DFT results

Q: What does transition-state theory on rev-vdW-DF2//r2SCAN+rVV10 give for the reaction GeH4 → GeH3* + H* (dissociative adsorption) on pristine Al(111) surface (in-plane supercell area 1.10 nm²) (remark: r2SCAN+rVV10 missed its lab check on barriers)?
A: The log10 k_ads→TS (k in s⁻¹) at 300 °C is 7.0 and the log10 k_ads→TS (k in s⁻¹) at 400 °C is 7.8.

Q: What does r2SCAN+rVV10 give for perovskite BaZrO3 with 1 Zn and 2 Nb both substituting for Zr per 8 formula units (stress-free P4/m cell, most stable atomic arrangement found) (remark: not checked against measurements; its symmetry isn't settled)?
A: The average Ba–ligand bond length is 2.935 Å, the minimum first-shell bond length R_min of Ba is 2.859 Å, the effective coordination number (ECoN) of Ba is 11.9, the maximum Ba displacement from the ideal position is 0.10 Å, the average Zn–ligand bond length is 2.145 Å and the minimum first-shell bond length R_min of Zn is 2.057 Å.